a single In adatom on bare anatase TiO2(101); r²SCAN+rVV10; shortest adatom–O bond length at the saddle point of the hop with the lowest activation energy: 2.19 Å; saddle-point height over the outermost atom of the clean surface, lowest-energy hopping path: 1.68 Å; q$_{Bader}$(TS), lowest-barrier hop: 0.80 e; unsigned Hirshfeld spin moment of the adatom in the transition state for the easiest hop: 0.00 μ_B